Calculated properties

We ran r2SCAN meta-GGA on a Ga atom (bonded to 4 O and 1 H; to 4 O without the defect; 1.80 Å from the defect) at an O vacancy holding one H (charge +1; as H on metal; the missing O was bonded to 1 In and 2 Zn; nearest metals Zn at 1.8 Å, In at 2.2 Å, Zn at 2.3 Å, In at 2.8 Å and Ga at 3.1 Å) in a-InGaZnO$_{4}$ (cooling rate 270 K/ps) (remark: such values missed their lab check; a learned potential made the glass; includes a lasting rearrangement of the glass) and found that its ⁷¹Ga quadrupole coupling C_Q (eQV_zz/h) is -21.5 MHz and its quadrupole asymmetry parameter η is 0.65.